DFT results

CaZn₃F₈ in Cm, neutral interstitial F, 36-atom simulation cell, with respect to the elemental phases by SevenNet-l3i5 (machine-learned potential) → E_f -0.43 eV
LaB₂ in P6/mmm by r2SCAN meta-GGA → N(E) within ~0.4 eV of EF 0.544 states/eV per atom
NaBaHgBi in F4̄3m, neutral Na antisite on the Ba site, 32-atom simulation cell, with respect to the elemental phases by MACE-MPA-0 (machine-learned potential) → E_f 1.20 eV
Ba₂VO₄ in I4/mmm, (001) facet, slab thickness = 19.9 Å by PBEsol+U+SOC (remark: doubtful: it includes the strain energy of another functional's geometry) → specific surface energy 0.36 J m⁻²
In₄Ga₄S₃Se₅ in P3m1, neutral interstitial Ga, 48-atom simulation cell, with respect to the elemental phases by mBEEF (remark: doubtful: it includes the strain energy of another functional's geometry) → E_f 2.11 eV
Ti₂ZnAl₃ in P6₃/mmc by PBEsol+DMFT → highest long-lived on-site d-electron moment in the paramagnetic (PM) phase 0.280 μB, maximum instantaneous local moment of a d shell 1.681 μB, mass enhancement m*/m 1.260
Ba₂SO₅ in C2 by HSE06 hybrid DFT → theoretical E_gap 3.32 eV
HgZn₂S₂Se in R3m, neutral interstitial S, 24-atom simulation cell, with respect to the elemental phases by GGA-PBEsol → E_f 2.65 eV
Hf₅Co₄Zn in P4/mmm by HSE06 hybrid DFT → theoretical E_gap 0.00 eV
SiBiTe3, neutral Te-on-Bi antisite in a sheet, 30-atom cell by r2SCAN meta-GGA → WF 4.22 eV
Hg₄Zn₃Te₇ in Cm, neutral Te vacancy defect (site 2 of 7), 42-atom simulation cell, with respect to the elemental phases by vdW-DF-C09 (remark: doubtful: it includes the strain energy of another functional's geometry) → E_f 2.49 eV
Li₂CdGeO₄ in Pmn2₁ by HSE06 hybrid DFT → theoretical width of the largest electronic gap close to EF 4.148 eV, theoretical energy gap between occupied and unoccupied states 4.148 eV
Ge6SnTe8 in R-3, sheet, 2 layers by DFT-LDA → electron affinity (EA) 5.16 eV
ThNp₃O₄Se₄ in I4mm by r2SCAN meta-GGA (remark: doubtful: it includes the strain energy of another functional's geometry) → heat of formation -2.81 eV per atom
La₃Si₂CO₉F₃ in Amm2 by r2SCAN meta-GGA → heat of formation -3.22 eV per atom
RuIrNi2Al4 in R-3m, Pt substituting for Ir, 1 in 4 by optB88-vdW → N(E) within ~0.4 eV of EF 0.480 states/eV per atom
YNi3Zn2 in Cmmm, La substituting for Y, 1 in 6 by r2SCAN meta-GGA → N(E) within ~0.4 eV of EF 0.584 states/eV per atom
Ba₄SiGe in R3̄m, (112̄0) facet, slab thickness = 11.1 Å by r2SCAN meta-GGA → ionization potential 2.35 eV
Au3In4Sb2 in Immm by optB88-vdW (remark: doubtful: it includes the strain energy of another functional's geometry) → heat of formation -0.05 eV per atom
Lu₃NiGa₂InGe₂ in Amm2 by BEEF-vdW → N(E) within ~0.4 eV of EF 0.421 states/eV per atom
GaAl₃P₃As in Amm2 by PBEsol+D3(BJ) → theoretical width of the largest electronic gap close to EF 1.161 eV, theoretical energy gap between occupied and unoccupied states 1.161 eV
Sc₆Te₂Se in C2/m by WC → N(E) within ~0.4 eV of EF 0.902 states/eV per atom
Ba2Pd4ZnAs3 in P-4m2, neutral Zn-on-As antisite (4-fold site), 30-atom cell by r2SCAN meta-GGA → N(E) within ~0.4 eV of EF 0.506 states/eV per atom
ZrSn₂S₆ in P3̄1m, nanosheet, layer count 3 by DFT-LDA → electron affinity (EA) 6.22 eV
La₄PoTe₃ in Pm3̄m, neutral La vacancy defect (next to 6 Te), 32-atom simulation cell, with respect to the elemental phases by PET-MAD-S 1.6 (machine-learned potential) → E_f 1.34 eV
W₅Cr₃N₈ in P3m1, C incorporated on the N sublattice (site 1 of 8), 12.5% C substitution by AM05 → N(E) within ~0.4 eV of EF 0.571 states/eV per atom, spin polarization P close to the Fermi level 19.95 %, total spin magnetic moment of the cell 4.971 μB, maximum spin magnetic moment on a single atom 1.806 μB
UPTe in I4/mmm, neutral P antisite on the Te site, 30-atom simulation cell, with respect to the elemental phases by OFR2 (remark: doubtful: it includes the strain energy of another functional's geometry) → E_f 0.15 eV
MgNi₃B in Pm3̄m, neutral B vacancy defect, 35-atom simulation cell, with respect to the elemental phases by GGA-PBEsol → E_f -0.07 eV
ZrNb₂C₂, (100)-oriented film, ~10 Å thick, indexed on the ordered crystal's axes by HSE06 hybrid DFT → theoretical E_gap 0.00 eV
K₂N₂Cl in C2/m, (010) facet, slab thickness = 12.6 Å by DFT-LDA → N(E) within ~0.2 eV of EF 0.561 states/eV per atom
PdAg₃ in Pmmn by GGA-PBEsol → atomic volume 16.1 Å³/atom
Mg₃Ir₂RhIn₃ in P6̄2m by r2SCAN meta-GGA → atomic volume 17.7 Å³/atom